Relaxed structures from a DFT study of a free-standing 0.41 nm diameter [001] nanowire of HfSi2 (Cmcm); 3 atoms per repeat

They can include metastable forms, forms that only their symmetry keeps from distorting, and reference structures, such as a clean host or a free molecule. Many lattices were held, and may come from another functional.

A wire (1 Hf and 2 Si atoms), relaxed in PBEsol:
3
Lattice="3.6376 0 0 0 14.1 0 0 -7.05 12.211" pbc="T F F"
Hf 2.728 4.167 4.852
Si 0.909 3.927 6.626
Si 2.728 2.482 6.838

A wire (1 Hf and 2 Si atoms, spin-polarized), relaxed in r2SCAN:
3
Lattice="3.6376 0 0 0 14.1 0 0 -7.05 12.211" pbc="T F F"
Hf 2.728 4.197 4.836
Si 0.909 3.888 6.608
Si 2.728 2.491 6.873
